formula; symmetry; case; functional; remark; formation energy from the elements [eV per atom]
B1 In1 Sb2; P-4m2; -; PET-MAD-S 1.6 (machine-learned potential); -; 0.29
I1 Mg1 P1 Zn1; Pc; (2+2) SL; WC; doubtful: it includes the strain energy of another functional's geometry; -0.45
Zr2GeSiS2; P-4m2; -; DFT-PBEsol; -; -1.30
Al1 As1 Ga3 P2 Sb1; Cm; (3+3) SL; DFT-PBE; -; -0.32
Fe4Sb2TeSe; P-6m2; 1 + 1 superlattice; MACE-MPA-0 (machine-learned potential); -; 0.03
cobaltous chloride; -; 2D sheet; DFT (LDA); doubtful: it includes the strain energy of another functional's geometry; -0.62
Au1 Bi4 Pd1 Sn4; P222₁; (2+2) SL; DFT (r2SCAN); -; -0.01
LaRhAs; I41md; -; LAK; doubtful: it includes the strain energy of another functional's geometry; -1.24
yttrium orthoniobate; I-4m2; -; DFT-PBE; -; -3.12
SnPbCSi; Pmm2; 1 + 1 superlattice; DFT (LDA); -; 0.88
Ge1 O8 Si1 Zr2; I-4; -; DFT-PBE; doubtful: it includes the strain energy of another functional's geometry; -2.74
C2 Nb1 Ta1; P-6m2; -; DFT (LDA); doubtful: it includes the strain energy of another functional's geometry; -0.24
Ba1 Mn1 O6 Sr1 W1; F-43m; (1+1) SL; RPBE; doubtful: it includes the strain energy of another functional's geometry; -2.27
Ba1 Li2 Si1; Pmmn; -; PET-MAD-S 1.6 (machine-learned potential); -; -0.35
Co2 Fe2 Ni2 Pd1 Pt1; Pmmm; (1+1) SL; revTPSS; doubtful: it includes the strain energy of another functional's geometry; -0.09
Ca2Bi; I4/mmm; -; DFT-PBEsol; -; -0.80